Computed values

ordered In0.5Ga0.5S, nanosheet, same cell size and shape as InGaSe2 by MACE-MPA-0+D3(BJ) (machine-learned potential) => frequency of the lowest Γ-point optical mode (negative values denote imaginary frequencies) 56.43 cm-1
SiGe2C (P-4m2), +0.5% axial strain in the [100] direction by PBEsol => frequency of the lowest Γ-point optical mode (negative values denote imaginary frequencies) 116.9 cm-1